Simulation summary

ZrGeTe4 (Cmc21) / vdW-DF-cx / calculated density: 6.51 g/cc / E_compound − E_competing phases: -4 meV atom⁻¹